Computed values

r2SCAN meta-GGA run on ZrO2 in space group Pca2₁ (No. 29), ε_xx = ε_yy = -1% referred to the polar phase's (001) plane, this phase's own lowest-energy orientation (remark: not checked against measurements) finished: pseudocubic lattice parameter, shortest axis = 5.021 Å, second-longest pseudocubic lattice parameter = 5.129 Å, longest edge of the pseudocubic cell = 5.233 Å
r2SCAN meta-GGA run on In-Ga-Zn oxide (amorphous, 3:1:2 metal atomic ratio), In atom (neighbours O at 2.08, 2.10, 2.13, 2.16, 2.21 and 2.47 Å; nearest metal In at 3.12 Å; 5.01 Å from the defect) at an O vacancy (charge +1; the missing O was bonded to 2 In, 1 Ga and 1 Zn; nearest metals In at 1.7 Å, In at 1.9 Å, Ga at 2.2 Å, Zn at 3.0 Å and Ga at 3.4 Å) (remark: not checked against measurements; a learned potential made the glass; it may ionize in a larger cell; this method's Ga and In couplings were 30 to 70% too small in two measured radicals; the isotropic part lacks core polarization; this form is never the stable one in HSE06) finished: isotropic ¹¹⁵In HFCC = 48.0 MHz, A_min(¹¹⁵In) (hyperfine principal value of smallest magnitude) = 46.2 MHz, ¹¹⁵In hyperfine interaction along the principal axis of second-strongest coupling = 46.5 MHz, A_max(¹¹⁵In) (hyperfine principal value of largest magnitude) = 51.2 MHz
RPBE//rev-vdW-DF2 run on dissociation of adsorbed PF into adsorbed F and P on Si-terminated tetragonal MoSi2(112) (remark: not checked against measurements; the surface itself rearranges) finished: energy change of the surface reaction, each species adsorbed on its own = -1.82 eV
HSE06 on r2SCAN geometries run on amorphous In-Ga oxide (In:Ga = 1:2), In atom (with a share of the trapped electrons; neighbours O at 2.07, 2.08, 2.11 and 2.19 Å; nearest metal In at 3.15 Å; 3.18 Å from the defect) at interstitial H (charge -1; as a hydroxyl; nearest metals In at 2.4 Å, In at 2.7 Å, In at 2.7 Å, In at 2.8 Å and In at 3.0 Å) (remark: such values missed their lab check, which had only other elements; a learned potential made the glass; it may ionize in a larger cell; metals trap two of the electrons, and in HSE06 such forms are almost never as stable as charge +1; includes a lasting rearrangement of the glass) finished: C_Q (e²qQ/h) of ¹¹⁵In = -233 MHz, EFG tensor asymmetry = 0.46
BEEF-vdW on rev-vdW-DF2 geometries run on clean α-Al2O3(0001) surface, ordered monolayer of C6H6O (R-OH → RO* + H*, R = phenyl, H* on a surface anion), 1-molecule cell, 2.56 molecules/nm² (remark: this kind of calculation missed its lab check; such changes were mostly too negative) finished: work function change upon coating (vacuum level shift, no band bending) = -0.37 eV
ωB97X-D3(BJ) run on gaseous InCl2(NEt2)⁺, doublet, cation of: dichloro(diethylamido)indium (remark: the ion is at best metastable) finished: Hirshfeld charge on In = 0.71 e, Hirshfeld partial charge on each chlorine atom = -0.15 e, Hirshfeld charge of the diethylamido group = 0.59 e, Hirshfeld N_α − N_β for the In atom = 0.02, Hirshfeld ρ_s per Cl atom = 0.00, diethylamido ligand spin population (Hirshfeld) = 0.97
PBEsol on r2SCAN geometries run on SiC (P63mc), I2 stacking fault on (0001) finished: fault energy per unit area = -32.6 mJ/m²
r2SCAN+rVV10 run on amorphous SiO2 with 4.1×10¹⁴ OH/cm², reaction O-H* + Ru(chd)(CO)3 → O-Ru(CO)3(chd·H)* (Ru(chd)(CO)3 = tricarbonyl(1,3-cyclohexadiene)ruthenium), surface cell area 1.45 nm² (remark: not checked against measurements; one patch of a glass that a learned potential made; the slab has a lower form) finished: final-state energy with products adsorbed, relative to reactants at infinite separation = -0.69 eV
r2SCAN with semicore states run on amorphous In-Ga-Zn oxide (In:Ga:Zn = 1:4:1), O atom (bonded to 2 Ga and 1 Zn at 1.80 to 1.97 Å), defect-free, quenched sample 2 (remark: such values missed their lab check; a learned potential made the glass) finished: ¹⁷O C_Q = 5.17 MHz
DFT-LDA run on Hf0.5Zr0.5O2 (Pca2₁) doped with Ce at 6.25% of the cation sublattice, unstressed, one Hf15Zr15Ce2O64 SQS, uniform polarization inversion, SA-type oxygen displacement across the cation planes, Pbcm structure on the path (remark: not checked against measurements) finished: energy barrier to polarisation reversal, ΔE_b = 145.4 meV per formula unit, energy of the switched state relative to the initial state, with the dopant sites unchanged = 0.1 meV per formula unit, half of the polarisation reversal 2P_s along the c-axis = 68.5 μC/cm2
HSE06 hybrid DFT run on A-La2O3, Al(La) defect, spin magnetic moments of 1 and 0 μB in charge states +1 and 0, respectively (remark: the host also self-traps holes; such energies were too low in their lab check) finished: vertical absorption energy for exciting a valence band electron to the defect at charge +1 = 1.88 eV
collision-limit rate theory on PBE0-D3(BJ)//ωB97X-D3(BJ) run on gas-phase ligand exchange CoCp2 + AlH3 → CoHCp + AlH2Cp (remark: not checked against measurements; no saddle was found, and the real rate may be far lower; needs a change of spin, so may be far slower) finished: log10 of an upper bound on the rate constant in cm³ molecule⁻¹ s⁻¹ (100 °C, quartet path, high-pressure limit) = -15.3, log10 of an upper bound on the rate constant in cm³ molecule⁻¹ s⁻¹ (200 °C, quartet path, high-pressure limit) = -13.3, log10 of an upper bound on the rate constant in cm³ molecule⁻¹ s⁻¹ (300 °C, quartet path, high-pressure limit) = -12.0, log10 of an upper bound on the rate constant in cm³ molecule⁻¹ s⁻¹ (400 °C, quartet path, high-pressure limit) = -11.1
HSE06 on r2SCAN+rVV10 geometries run on HfO2 (Pbcn, SG 60), ε_xx = ε_yy = +2% referred to the polar phase's (111) plane, this phase's own lowest-energy orientation (remark: not checked against measurements) finished: HOMO energy relative to the polar Pca2_1 film, anion-aligned = -0.27 eV, conduction-band offset relative to the polar Pca21 film (anion-aligned) = 0.13 eV
ωB97M-V/SMD//B3LYP-D4 with no outer waters run on [In(C3H6NO2)(H2O)4]²⁺ in aqueous solution, octahedral, singlet, ligand bound by 1 amine N and 1 carboxyl O; ligand, in any protonation state: L-alaninate finished: energy of the highest occupied molecular orbital = -10.361 eV, E_LUMO (possibly a diffuse state) = -0.005 eV, implicit-solvent free energy of solvation = -1056.4 kJ/mol, dipole moment (origin at the center of mass) = 21.09 D
DFT (PBEsol) run on V2CAs MAX phase, r2SCAN-relaxed structure finished: v_F (Fermi-surface average) = 3.72 ×10⁵ m/s
PBEsol ΔSCF on r2SCAN+rVV10 geometries run on W(110), with half a layer of O in threefold hollows (2×1), surface W atom (bonded to O and 10 W; 1.2 Å below the surface's top heavy atom; one of 8 alike) (remark: its lab check passed, but had no case like this) finished: E_B(W 4f7/2) (E_F = 0, calibrated to one experimental line) = 31.47 eV, tungsten 4f7/2 core-electron binding energy shift (ΔCEBE) from the same level in the substrate = 0.08 eV